Calculated properties

Crystal; Symmetry; System; Functional; Remark; Energy of substitution [eV]
Ge3SiC; C2/m; P_C, 1 in 6; PET-OMAD-S (machine-learned potential); -; -1.62
Sr2Au3Sn4Ge; C222; Pt_Au (5-fold site), 1 in 9; r²SCAN+SOC; doubtful: it includes the strain energy of another functional's geometry; -0.76